First-principles data

compound; space group; system; functional; remark; result
cubic Ti3Bi; No. 223; -; GGA-PBEsol; -; lowest optical phonon at the zone centre (negative if imaginary) 65.72 cm⁻¹
trigonal MgZn3S4; No. 156; in the unit cell of MgCd3S4; GGA-PBEsol; -; lowest optical phonon at the zone centre (negative if imaginary) 49.95 cm⁻¹
rhombohedral AgYTe2; No. 160; -; vdW-DF-C09; -; lowest optical phonon at the zone centre (negative if imaginary) 39.85 cm⁻¹
tetragonal SrSnSSe; No. 123; -; r²SCAN; -; lowest optical phonon at the zone centre (negative if imaginary) -134.3 cm⁻¹
monoclinic Ca5NbO6; No. 12; uniaxial [100] strain of -1.2%; GGA-PBEsol; -; lowest optical phonon at the zone centre (negative if imaginary) 182.5 cm⁻¹
trigonal SrMn2Bi2; No. 164; -; SevenNet-0 (machine-learned potential); not the ground state; lowest optical phonon at the zone centre (negative if imaginary) 27.99 cm⁻¹
tetragonal Nb3Au2; No. 139; (001) biaxial strain, ε = +2.4%; r²SCAN; -; lowest optical phonon at the zone centre (negative if imaginary) 87.62 cm⁻¹
orthorhombic GaSeS; No. 53; -; GGA-PBEsol; doubtful: it relaxed to a cell whose proportions differ from the given one's by over 8%; "lowest optical phonon at the zone centre (negative if imaginary) 48.87 cm⁻¹; mean electronic relative permittivity 8.499; mean lattice thermal conductivity at 300 K 2.235 W/(m K); mean lattice thermal conductivity at 300 K with a single isotope of each element 2.254 W/(m K); long-wavelength refractive index (mean over directions) 2.915"
monoclinic Ag2Te2Se; No. 12; +3.6% [100]/[010] shear strain; HISS; -; lowest optical phonon at the zone centre (negative if imaginary) 38.13 cm⁻¹
V3Mo3Au2; R32; -; GGA-PBEsol; -; lowest optical phonon at the zone centre (negative if imaginary) 89.86 cm⁻¹
tetragonal AgHg2InSe4; No. 121; -; PET-MAD-S 1.6 (machine-learned potential); -; lowest optical phonon at the zone centre (negative if imaginary) 10.84 cm⁻¹
monoclinic InAl3SbAs3; No. 6; -; PET-MAD-S 1.6 (machine-learned potential); -; lowest optical phonon at the zone centre (negative if imaginary) 50.67 cm⁻¹
NbCdI4; C2/m; -; HSE06+D3(BJ); -; lowest optical phonon at the zone centre (negative if imaginary) 49.90 cm⁻¹
rhombohedral MgCd4Se5; No. 160; -; r²SCAN; -; lowest optical phonon at the zone centre (negative if imaginary) 24.85 cm⁻¹
monoclinic Na2WO2F4; No. 12; -; PET-OMat-S (machine-learned potential); -; lowest optical phonon at the zone centre (negative if imaginary) -81.25 cm⁻¹
trigonal Mg2H2O3; No. 164; -; HSE06+D3; -; lowest optical phonon at the zone centre (negative if imaginary) 150.3 cm⁻¹